Computed values

compound & space group & method & r2SCAN high-frequency relative permittivity & measured \\
\hline
strontium metaphosphate (SrP2O6) & Cc, no. 9 & r2SCAN & 2.49 & - \\
KBiF4 (potassium bismuth fluoride) & P2_1, no. 4 & r2SCAN & 2.66 & - \\
CaPbCl4 (calcium lead chloride) & I4_1/amd, no. 141 & r2SCAN & 3.67 & - \\
KHP2O6 & P1 & r2SCAN & 2.23 & - \\
BaHg2F6 (barium mercury fluoride) & I4/mmm, no. 139 & r2SCAN & 2.96 & - \\
Li2MgTiO4 & P4122 & r2SCAN & 3.98 & - \\
Cs3YF6 (cesium yttrium fluoride) & R-3, no. 148 & r2SCAN & 2.14 & - \\
BaMg2Br6 & P-31m & r2SCAN & 3.09 & - \\
potassium chloride (KCl) & - & r2SCAN & 2.25 & electronic permittivity = 2.1 (NaCl type, infrared reflectivity oscillator fit) \\
potassium tetrahydroborate (KBH4) & F-43m, no. 216 & r2SCAN & 2.06 & - \\
Th(AsO4)Cl & C2/m & r2SCAN & 3.45 & - \\
potassium cyanate (KOCN) & P4mm, no. 99 & r2SCAN & 2.21 & - \\
β-copper iodide & P-3m1, no. 164 & r2SCAN & 5.35 & CuI (F-43m): electronic permittivity = 5.5 (optical dielectric constant) \\
KLiCd3S4 (potassium lithium cadmium sulfide) & R3m, no. 160 & r2SCAN & 4.73 & - \\
spinel ZnSc2Se4 & - & r2SCAN & 8.18 & - \\
BiAl(BO3)2 & R-3, no. 148 & r2SCAN & 3.91 & - \\
calcium sulphate (CaSO4) & I4_1/a, no. 88 & r2SCAN & 2.81 & CaSO4 (anhydrite, Cmcm): electronic permittivity = 2.5 (polycrystal, optical frequencies) \\
RbCuZrS3 (rubidium copper zirconium sulfide) & Cmcm, no. 63 & r2SCAN & 7.06 & - \\
RhSbO4 & I4_1md, no. 109 & r2SCAN & 6.72 & - \\
orthorhombic magnesium tin nitride & - & r2SCAN & 5.46 & - \\
calcite-type scandium borate & - & r2SCAN & 3.63 & - \\
Tl2SrO4 (thallium strontium oxide) & Pnma, no. 62 & r2SCAN & 5.94 & - \\
RbSrBi intermetallic & Pnma, no. 62 & r2SCAN & 6.58 & - \\
rhodium sesquioxide(II) & - & r2SCAN & 14.81 & - \\